GGA-PBEsol gives PbSi$_2$C$_2$Sn (Cm) a mean nearest-neighbour (NN) distance of lead for a coordination number of 5 of 3.094 angstrom.